Calculated properties

Q: What does r2SCAN meta-GGA give for ZnPb3Sn2Te6 [C2/m]?
A: The energy of formation is -0.35 eV/atom.